glaserite-type K3NaSe2O8 by SevenNet-0+D3(BJ) (machine-learned potential) => enthalpy of formation -1.5 eV atom⁻¹
Ni2CoInSb (space group No. 156) by WC => enthalpy of formation 0.0 eV atom⁻¹
Nb2S3Te (space group No. 44) by PBE+D3(BJ) => enthalpy of formation -1.0 eV atom⁻¹
zeta′-Ag2Ga by rSCAN => enthalpy of formation 0.0 eV atom⁻¹
ZrPtS4 (space group No. 164) by LDA (remark: doubtful: it includes the strain energy of another functional's geometry) => enthalpy of formation -1.1 eV atom⁻¹
KAu2Br3 (space group No. 63) by PBE+D3 (remark: doubtful: it includes the strain energy of another functional's geometry) => enthalpy of formation -0.6 eV atom⁻¹
HfMoSi2 (space group No. 25) by r²SCAN => enthalpy of formation -0.3 eV atom⁻¹
As2Br2ClI3, sheet by MS2 (remark: doubtful: it includes the strain energy of another functional's geometry) => enthalpy of formation -0.4 eV atom⁻¹
Sr2MnOsO6 (space group No. 123) by PBE => enthalpy of formation -2.0 eV atom⁻¹
CsCo2F7 (space group Cmmm) by PBE+U => enthalpy of formation -2.4 eV atom⁻¹
TaWGeSi3 (space group Amm2) by PBE => enthalpy of formation -0.3 eV atom⁻¹
BaSrHf2O6 (space group No. 123) by PBE => enthalpy of formation -3.4 eV atom⁻¹